| crystal | symmetry | system | method | γ_surf [J m⁻²] |
|---|---|---|---|---|
| CrBe(101) surface | P4/mmm | treated as non-magnetic | PBE | 2.71 |
| AgMo6S8 Chevrel phase(3-1-21) surface | - | - | r2SCAN | 0.64 |
| Th2VN3(011) surface | Immm | - | r2SCAN | 1.93 |
| AuGa2 | Fm-3m | (111) surface | PBE | 0.59 |